Compound & Symmetry & Case & Method & Remark & Result \\
\hline
fcc Ag & - & Zr-vacancy complex, in the lowest form on its migration path & RPBE & a rival form or path lies close; the same calculation in PBEsol missed its lab check & V_rel -0.3 Å^3 \\
Mo & Im-3m, cubic & Mo vacancy at the energy maximum along the 1/2[11-1] slip on (112) & r²SCAN & - & relaxation volume far from the fault -5.7 Å^3 \\
wurtzite AlN & P63mc & interstitial Cl, in the lowest form on its migration path & HSE06 & not checked against measurements & relaxation volume in charge state +1 with the Fermi level at the valence band maximum 16.6 Å^3; relaxation volume in charge state +1 with the Fermi level at the conduction band minimum 23.6 Å^3 \\
alpha-quartz SiO₂ & P3₂21, trigonal & As-on-O substitution, in its lowest form at each charge & HSE06 & not checked against measurements & Ω_rel at q = 0 30.5 Å^3 \\